DFT results

crystal & case & theory & remark & result \\
\hline
CCHCHCHCC* → CHCHCHC* + C2* on Si-terminated tetragonal WSi2(112) & - & RPBE//rev-vdW-DF2 & not checked against measurements & reaction energy (each species adsorbed separately) 0.83 eV \\
surface reaction SiCl3N(CH3)2_ads → N(CH3)2_ads + SiCl3_ads on CoSi2(111), Si termination & - & optB88-vdW//rev-vdW-DF2 & not checked against measurements & reaction energy (each species adsorbed separately) -0.64 eV \\
step Ta(CH3)2* + H* → Ta(CH3)* + CH4* on Al3Ta(110) with Al termination & - & rev-vdW-DF2 & this method puts whole depositions too far uphill & reaction energy (each species adsorbed separately) 0.00 eV \\
reaction H2* → 2 H* on Ru/Si-terminated CsCl-type RuSi(110) & - & optB88-vdW//rev-vdW-DF2 & not checked against measurements & reaction energy (each species adsorbed separately) -0.12 eV \\
bare W(110) surface & reaction MoCl5 → MoCl4* + Cl* at a full inhibitor layer of benzaldehyde (bound by benzaldehyde → C7H5O* + ½ H2; 2.0 per nm²), simulation cell cross-section 1.48 nm² & r2SCAN+rVV10 & not checked against measurements; other bonds change too; the inhibitors move aside, over an unknown barrier & reaction energy (from the separated reactants to the adsorbed products) -1.12 eV \\
Ru(0001) with 1.0×10¹⁴ Cl/cm² on its terrace & etch step *RuCl2 + *Cl → RuCl3(g) (the Ru is an adatom, and takes Cl from the terrace), 1.01 nm^2 surface supercell & r2SCAN+rVV10 & not checked against measurements & reaction energy (to the adsorbed product in its lowest form found) 1.10 eV \\
hydroxylated monoclinic ZrO2(-111) facet bearing 4.5 bridging OH groups per square nanometer & reaction O-H* + RuO4 → O-RuO3(OH)*, simulation cell cross-section 1.33 nm² & r2SCAN+rVV10 & not checked against measurements; other bonds change too & reaction energy (from the separated reactants to the adsorbed products) -1.24 eV \\
decomposition of SiClF2* into SiF2* and Cl* over Si/Ti-terminated TiSi2(131) in the C54 phase (lattice constants ordered a < b < c) & - & optB88-vdW//rev-vdW-DF2 & not checked against measurements & reaction energy (each species adsorbed separately) -0.57 eV \\
reaction N2* → 2 N* on Si-terminated tetragonal MoSi2(112) precovered with 16.9 Si per nm² & cell cross-section 1.24 nm^2 & RPBE//rev-vdW-DF2 & not checked against measurements; the surface itself rearranges; the layer rearranges into a lower form than its reference; the layer has a lower arrangement that the search missed & reaction energy (each species adsorbed separately) -0.73 eV \\
CHCHCH* fragmentation step giving C2H2* + CH* on a RhAl(110) slab with an Al/Rh mixed termination & - & RPBE//rev-vdW-DF2 & not checked against measurements & reaction energy (each species adsorbed separately) 0.21 eV \\
elementary step SiHF2* → SiF2* + H* at the Co/Si-terminated (100) surface of CoSi & - & optB88-vdW//rev-vdW-DF2 & not checked against measurements & reaction energy (each species adsorbed separately) 0.12 eV \\
Al(CH3)BrCl(ads) → Al(CH3)Cl(ads) + Br(ads) on Al-terminated γ-TiAl(110) & - & optB88-vdW//rev-vdW-DF2 & this method puts whole depositions too far uphill & reaction energy (each species adsorbed separately) 0.13 eV \\
reaction CHC(O)CHC(C)O* + O* → CC(O)CHC(C)O* + OH* on the Mo(111) surface & - & r2SCAN+rVV10//rev-vdW-DF2 & not checked against measurements & reaction energy (each species adsorbed separately) 0.71 eV \\
CuI* + B* -> Cu* + BI* on copper(111) & - & optB88-vdW//rev-vdW-DF2 & this method puts whole depositions too far uphill & reaction energy (each species adsorbed separately) -0.32 eV \\
a-Al2SiO5 & reaction Si-O + HF → Si-F + H-O of one molecule with one Si-O bond, attack at Si with 4 O nearest neighbors, breaking a typical 1.7 Å bond to O, which has 2 Si and 1 Al neighbors and bond angles of 92° and 139° with that bond & r2SCAN+rVV10 & this method missed its lab check on reaction energies; a learned potential made the glass; other bonds change too; the search is unsure in glasses with a metal; includes a lasting rearrangement of the glass & reaction energy (from the free gas and the empty glass, negative if favourable) -0.17 eV \\
otherwise clean Si(001)-2×1, with its top two layers of Ge & reaction Cl* + H* → HCl(g) (recombinative desorption) at the two atoms of one dimer (Ge-Cl and Ge-H), periodic surface cell, 2.36 nm² & RPBE//r2SCAN+rVV10 & not checked against measurements & reaction energy (to the separated products) 1.24 eV; reaction energy (to the adsorbed products, before desorption) 1.28 eV; desorption energy of the gaseous product -0.04 eV \\
methylated amorphous SiO2 (a model of SiOCH), with 2.8 Si-CH3 and 1.4 OH per nm² & reaction WF6 → WF5* + F* (opening one of the surface's Si-O bonds), 1.45 nm² cell & optB88-vdW//r2SCAN+rVV10 & not checked against measurements; one patch of a glass that a learned potential made; the slab may have a lower form & reaction energy (from the separated reactants to the adsorbed products) 0.07 eV \\
SiHI3* → SiHI2* + I* on the Si-terminated NbSi2(10-12) surface & - & r2SCAN+rVV10//rev-vdW-DF2 & not checked against measurements; an adsorbate has partly split & reaction energy (each species adsorbed separately) -0.63 eV \\
Ir(111) surface step *Ir(acac)2 → *Ir(CH3C(O)CC(CH3)O)(acac) + *H & acac: acetylacetonate & optB88-vdW//rev-vdW-DF2 & this method puts whole depositions too far uphill & reaction energy (each species adsorbed separately) -0.54 eV \\
dissociation Al(C2H5)(acac)* → Al(C2H5)* + acac* on the Al/Ni-terminated NiAl(110) surface & acac: acetylacetonate & r2SCAN+rVV10//rev-vdW-DF2 & this method puts whole depositions too far uphill & reaction energy (each species adsorbed separately) 0.85 eV \\
elementary step AlH(CH3)2Cl* → AlH(CH3)2* + Cl* at the Al/Ir-terminated (110) surface of IrAl & - & RPBE//rev-vdW-DF2 & this method puts whole depositions too far uphill; a bond is so stretched that an adsorbate may be little more than its pieces & reaction energy (each species adsorbed separately) 0.14 eV \\
the reaction SiHCl* → SiH* + Cl* on Si-terminated ZrSi2(021) (axes c < a < b) & - & r2SCAN+rVV10//rev-vdW-DF2 & not checked against measurements & reaction energy (each species adsorbed separately) -0.87 eV \\
elementary step CH3CHCH* → CH3CCH* + H* at the Al/Co-terminated (110) surface of CoAl & - & rev-vdW-DF2 & not checked against measurements & reaction energy (each species adsorbed separately) -0.77 eV \\
a-HfO2 slab with 6.7 surface OH per nm² & reaction O-[C6H11]* + HfCp(NMe2)3 → O-Hf(C5H5)(NMe2)2* + [C6H11]NMe2 (HfCp(NMe2)3 = (cyclopentadienyl)tris(dimethylamido)hafnium) at a full inhibitor layer of 3-hexyne (bound by hexyne + H* → C6H11*; 2.5 per nm²), less one molecule per cell,, simulation cell cross-section 1.19 nm² & rev-vdW-DF2//r2SCAN+rVV10 & not checked against measurements; one patch of a glass that a learned potential made & reaction energy (from the separated reactants to the adsorbed products) -1.69 eV; reaction energy (from the separated reactants to the separated products) -1.18 eV \\